Simulation summary

## L12 AuCu3 (space group Pm-3m), Al substituting for Cu, 1 in 24
MS-B86bl results
remark: doubtful: it includes the strain energy of another functional's geometry
energy of substitution: -0.97 eV

## Pt₄Ni₃Al₂ (space group C2/m), cobalt on the platinum site (next to 4 Al, 4 Ni and 4 Pt), 1 of 16 replaced
mBEEF results
remark: doubtful: it includes the strain energy of another functional's geometry
energy of substitution: -0.11 eV

## K2MgC2O6 (space group R-3m), Ag substituting for Mg, 1 in 4
HSE results
remark: doubtful: it includes the strain energy of another functional's geometry
energy of substitution: 7.33 eV

## ZrTiIr (space group C2/m), Y substituting for Zr, 1 in 12
HSE results
remark: doubtful: it includes the strain energy of another functional's geometry
energy of substitution: 0.56 eV